First-principles data

We ran HISS + transition-state theory with a kT/h prefactor on three-coordinated Si bonded to one Ge, one O and one Si near the interface of HfO2/SiO2 on Si0.5Ge0.5(001) biaxially strained to Si (0.7 Å into the Si0.5Ge0.5 from interface 1, the upper (001) face of Si0.5Ge0.5 against SiO2, total charge 0, reaction: Si• + NH3 → Si-NH2 + H) (remark: one path at one site in one model; the released atom ends up bonded, not free; more than one step, with one saddle converged; not checked against measurements) and found that its log10(k_rev/s⁻¹) with zero-point energy correction at 125 °C is -5.6 and its log10(k_rev/s⁻¹) with zero-point energy correction at 400 °C is 2.2.